First-principles data

Calculations on tetragonal perovskite lead titanate with evGW0@r2SCAN yield a calculated min. direct gap of 4.030 eV.

Calculations on ordered Sn2PbSe0.5Te2.5 (space group No. 156) with r²SCAN yield a calculated min. direct gap of 0.365 eV.

Calculations on TlNaCdSnS4 (space group No. 82) with HSE06 yield a calculated min. direct gap of 3.442 eV.

Calculations on Na3Li3TePo2 (space group Imm2) with HSE06 yield a calculated min. direct gap of 2.518 eV.

With evGW@r2SCAN, we obtain for HfPt2Se5Te (space group Cm) a calculated min. direct gap of 1.372 eV.

With HSE06, we obtain for scheelite zirconium germanate (ε_biax = +4.5% in the (001) plane, all other strains zero) a calculated min. direct gap of 5.133 eV.

Calculations on ordered In0.25Ga0.75P0.25As0.75 (space group No. 25) with GW (G₀W₀@HSE06) yield a calculated min. direct gap of 1.491 eV.

Calculations on Ga2AlP3 (gallium aluminum phosphide) (space group No. 186) with PBEsol yield a calculated min. direct gap of 1.536 eV.